Computed values

At the ωB97X-D3(BJ) level, the gas-phase insertion pathway from RuCl2(CO)3 + SiF2 to Ru(SiClF2)Cl(CO)3 shows a charge on the ruthenium centre in the product by Hirshfeld partitioning of 0.23 e and a charge on the silicon centre in the product by Hirshfeld partitioning of 0.33 e.